| Formula | Symmetry | Case | Functional | Remark | Result |
|---|---|---|---|---|---|
| N vacancy at the 180° domain wall on (10-10) in wurtzite AlN | - | zigzag IDB* held planar during migration, +4% biaxial strain normal to the polar axis, one defect in charge state +1 per 94 Å² of boundary | LDA on r²SCAN+rVV10 geometries | not checked against measurements; uncorrected for its images' field, which can attract the wall | barrier for the wall to step through the defect (easier direction) 1.573 eV; barrier for the wall to step through the defect (harder direction) 1.723 eV; highest overall climb for the wall to pass the defect (easier direction) 1.961 eV; highest overall climb for the wall to pass the defect (harder direction) 1.974 eV |
| aminobenzene on an otherwise adsorbate-free W(110) facet | - | molecular adsorption, coverage 0.88 nm⁻² | r²SCAN+rVV10 | - | net Bader charge on the adsorbate -1.12 e; work function change on adsorption -1.30 eV |
| Cl at the Σ9 (221)[1-10] symmetric tilt grain boundary in bcc Mo | - | one solute atom per 0.89 nm² | DFT-r2SCAN | not checked against measurements | free-surface segregation energy from a substitutional site in bulk Mo (negative if bound) (solute left where the cleavage finds it) -6.35 eV |
| fluorinated In$_{2}$O$_{3}$(111) surface of the bixbyite phase at a F coverage of 3.4 nm⁻² | - | reaction In* + 3 F* + 2 SiCl4(g) → In vacancy + InFCl2(g) + 2 SiFCl3(g) at a top In atom (originally bonded to 3 O and 3 F), 1.78 nm² surface cell | r²SCAN+rVV10 | this method missed its lab check on which materials etch | overall reaction energy per atom removed 4.30 eV |
| gaseous Ga(OiPr) | - | name: isopropoxogallium | ωB97M-V without VV10//ωB97X-D3(BJ) | not checked against measurements | mean static electronic polarizability 11.3 Å³ |
| amorphous mixed oxide of indium, gallium and zinc in the atomic proportions 1:1:4 | - | In atom (neighbours O at 2.05, 2.06, 2.18, 2.19 and 2.30 Å; nearest metal Zn at 3.07 Å; 3.55 Å from the defect) at interstitial H (charge 0; as H on metal; nearest metals Zn at 1.7 Å, Zn at 2.0 Å, Zn at 3.0 Å, Zn at 3.2 Å and In at 3.3 Å) | DFT-r2SCAN | a learned potential made the glass; the structure isn't a minimum in HSE06; this form is never the stable one in HSE06 | net s spin on the atom (in its PAW sphere) -0.001 electrons; net p spin on the atom (in its PAW sphere) 0.000 electrons; net d spin on the atom (in its PAW sphere) 0.000 electrons |
| gaseous CF3CF=CH2 | - | name: 2,3,3,3-tetrafluoropropene | CCSD(T)//ωB97X-D3(BJ) | - | vertical ionization energy 11.37 eV; adiabatic ionization energy 10.87 eV |
| free-standing (10-10) film of 4 cation layers cut from hexagonal (P-3m1) La2O3 | - | indices in the a, b, c = 3.9, 3.9, 6.1 Å setting, adsorbate-free | r²SCAN+rVV10 | not checked against measurements; it may have no barrier to the lower form; only metastable | effective coordination number in cation layer 1 (counted from the face with the higher vacuum level) 4.6; effective coordination number in cation layer 2 (counted from the face with the higher vacuum level) 5.8; effective coordination number in cation layer 3 (counted from the face with the higher vacuum level) 5.8; effective coordination number in cation layer 4 (counted from the face with the higher vacuum level) 4.6 |
| (La, Al) co-substituted perovskite SrTiO$_{3}$ (1 La on Sr sites and 1 Al on Ti sites per 4 formula units) | - | most energetically favorable configuration examined, (110) film with 0% biaxial misfit strain, symmetry P1 | r²SCAN+rVV10 | not checked against measurements; for one orientation of the dopants; its symmetry isn't settled | mean bond length of Al 1.916 Å; shortest bond of Al 1.912 Å; effective coordination number of Al 6; largest displacement of Al from its ideal site 0.00 Å; largest displacement of O from its ideal site 0.31 Å |
| monoclinic ordered Sc$_{0.125}$Al$_{0.875}$N | Cm, No. 8 | Fe$_\text{Sc}$, chemically ordered alloy | DFT-HSE06 | - | distance from the Fe atom to its nearest neighbour, N (charge -1) 2.02 Å; displacement of the Fe atom from the lattice site (charge -1) 0.06 Å |
| cation–anion codoped Pca2₁ HfO$_{2}$ (Y on 6.25% of cation sites, F on 3.12% of anion sites) | - | σ = 0, one Hf$_{30}$Y$_{2}$O$_{62}$F$_{2}$ SQS supercell, coherent polarization reversal with polar/spacer layer exchange | r²SCAN+rVV10 | not checked against measurements; another path to the same state is lower | switching barrier 101.7 meV per formula unit |
| amorphous mixed oxide of indium, gallium and zinc in the atomic proportions 10:1:1 | - | O atom (bonded to 2 In and 1 Zn; 1.75 Å from the defect) at interstitial H (charge +1; as a hydroxyl; nearest metals Zn at 2.2 Å, In at 2.5 Å, In at 2.6 Å, In at 2.7 Å and In at 2.9 Å) | DFT-r2SCAN | not checked against measurements; a learned potential made the glass; without the cell's charged background, about 0.2 eV higher per unit of positive charge; with the core hole its sign may differ | initial-state O 1s binding-energy shift (relative to its element's mean in the defect-free film) -0.20 eV; initial-state O 1s binding-energy shift (relative to the same atom without the defect) 0.40 eV |
| reaction Ru(chd)(CO)3* + O* → Ru(cyclo[CH2CHCHCHCHCH])(CO)3* + OH* on Ru(0001) | - | chd: 1,3-cyclohexadiene | harmonic transition-state theory on RPBE//rev-vdW-DF2 | - | log10 of the forward rate constant in s⁻¹ (200 °C, per site at unit coverages) -6.4; log10 of the forward rate constant in s⁻¹ (300 °C, per site at unit coverages) -3.0; log10 of the forward rate constant in s⁻¹ (400 °C, per site at unit coverages) -0.7; log10 of the backward rate constant in s⁻¹ (300 °C, per site at unit coverages) 1.0 |
| free-standing (110) slab of cubic (Fm-3m) ZrO$_{2}$ with 3 cation layers | - | adsorbate-free, no symmetry breaking allowed | LDA on r²SCAN+rVV10 geometries | not checked against measurements | energy of the crystal that it was cut from relative to the bulk monoclinic (P21/c) phase 94.9 meV per cation |
| one Cl atom on free-standing graphene with a six-atom hole (one ring) whose 6 rim atoms each carry one H | - | at the penetration transition state | rev-vdW-DF2 on r²SCAN+rVV10 geometries | the spin state depends on the k-mesh | net spin moment 0.00 μB |
| one Mn atom on free-standing pristine monolayer 1H-MoTe2 | - | - | rev-vdW-DF2 on r²SCAN+rVV10 geometries | not checked against measurements; a trap on the path costs more to leave | barrier to pass through the sheet from where it lands 0.66 eV |